First-principles data

formula, symmetry, system, functional, remark, result, observed
Sr2VO4, -, "thin film exposing the (001) face, approximately 13 Å thick, with Pb on the outermost Sr sites", HSE, -, calculated band gap 0.00 eV, -
monoclinic SnGeSi4, Cm, "In at the Si position (In_Si) (site 3 of 8), 1-in-24 replacement", r²SCAN, -, unit-cell parameter a 11.23 Å; unit cell dimension b 3.969 Å; unit-cell edge length c 13.35 Å; average bond length at the dopant site (4 nearest neighbors) 2.628 Å; relative change in volume per atom 1.249 %, -
trigonal WMoPt3Al7, P312, "Ga at the Pt position (Ga_Pt) (site 2 of 3), 16.7% Ga doping", r²SCAN, -, average DOS within approximately ±0.4 eV of the Fermi level 0.439 states/eV per atom, -
α-MoSi2, I4/mmm, "(100) surface, 4.8 Å film", DFT-LDA, -, average DOS within approximately ±0.2 eV of the Fermi level 0.842 states/eV per atom, -
C40 tungsten silicide, -, -, r²SCAN, -, unit-cell parameter a 4.579 Å; unit-cell edge length c 6.612 Å, "a = 4.61, c = 6.415 Å (hexagonal C40)"
trigonal zinc germanium dinitride (ZnGeN2), P3m1, "(11-20) slab, t_film = 8.0 Å", PET-MAD-S 1.6 (machine-learned potential), -, surface energy γ 1.32 J m⁻², -
NbMoSe2S2, P-6m2, -, GGA-PBE, -, average DOS within approximately ±0.4 eV of the Fermi level 0.393 states/eV per atom, -
CuPt-ordered InAlP2, R3m, "(11-20) slab, t_film = 10.1 Å", GGA-PBEsol, doubtful: it includes the strain energy of another functional's geometry, surface energy γ 0.78 J m⁻², -
rhombohedral barium fluorogermanate (BaGeF6), R-3m, "(11-20) slab, t_film = 7.5 Å", GGA-PBE, -, E_vac − E_CBM 3.35 eV, -
trigonal CdHg2S3, P3m1, "(11-20) slab, t_film = 8.3 Å", GGA-PBE, doubtful: it includes the strain energy of another functional's geometry, surface energy γ 0.20 J m⁻², -
beta-TaNO, -, "(001) slab, t_film = 7.7 Å", AM05, -, E_vac − E_CBM 4.85 eV, -
rhombohedral CdZn4S4Se, R3m, "(11-20) slab, t_film = 7.8 Å", GGA-PBE, -, ionization energy 5.95 eV, -
SrCaN, P2/m, "(110) surface, 12.6 Å film", AM05, -, average DOS within approximately ±0.2 eV of the Fermi level 0.261 states/eV per atom, -
antifluorite dilithium oxide, -, "neutral vacancy on the Li sublattice (V_Li), supercell of 48 atoms, under lithium-rich conditions", PET-OMat-S+D3(BJ) (machine-learned potential), -, E_f 3.58 eV, -
rutile hafnium(IV) oxide, P42/mnm, "(001) slab, t_film = 9.6 Å", vdW-DF-C09, -, ionization energy 5.91 eV, -
Nb2RuPt, P4/mmm, "(110) surface, 4.0 Å film", DFT-LDA, doubtful: it includes the strain energy of another functional's geometry, surface energy γ 2.85 J m⁻², -